First-principles data

compound; space group; functional; remark; result
orthorhombic K2CdZnSb2; #51; r2SCAN+rVV10; -; enthalpy of formation -0.49 eV per atom
monoclinic CsRbPb2Br6; #6; r2SCAN; -; V/N 40.1 Å^3/atom
PdIBr; Pmn21; r2SCAN; -; effective mass of electrons 1.20 m_0
monoclinic NbSbO4Cl2; #6; r2SCAN+rVV10; -; "mass density 4.03 g/cm³; cohesive energy per atom 4.83 eV per atom"
hexagonal LaNi4Zn; #187; r2SCAN; -; "mass density 8.36 g/cm³; formation energy ΔE_cp relative to the most competing phases 18 meV per atom; cohesive energy per atom 4.29 eV per atom; density of states at the Fermi energy 0.67 per eV per atom"
trigonal Cu2Zr2Te5; #164; r2SCAN; -; V/N 28.5 Å^3/atom
tetragonal KTlF2; #123; HSE06; -; calculated band-gap energy 3.71 eV
monoclinic La4N2Se3; #15; r2SCAN+rVV10; -; magnetic moment per atom 0.00 μB/atom
orthorhombic CaPdAlSi; #63; PBEsol; -; magnetic moment per atom 0.00 μB/atom
tetragonal indium antimonate; #109; HSE06; -; V/N 12.2 Å^3/atom
hexagonal TaWTe4; #187; rev-vdW-DF2; -; "mass density 9.24 g/cm³; formation energy ΔE_cp relative to the most competing phases 40 meV per atom; density of states at the Fermi energy 0.69 per eV per atom"
hexagonal KSmCu2As2; #194; r2SCAN; 4f moments left out; magnetic moment per atom 0.00 μB/atom